First-principles data

Q: What does DFT-r2SCAN give for Pb15TiO17 (space group I4mm)?
A: The modulus of rigidity is 16 GPa and the E is 40 GPa.

Task: estimate the DFT-r2SCAN result for orthorhombic OSc<sub>4</sub>Y (space group No. 63).
Answer: modulus of rigidity 43 GPa and E 106 GPa